monoclinic Ca2Mg2PAsI2 [P2/m] by DFT (PBEsol) (remark: doubtful: the cell and its end members may not have kept one structure) → energy of mixing ΔE_mix (reference states: Ca4PAsI2 and Mg4PAsI2, both in space group P2/m) 2.470 meV/atom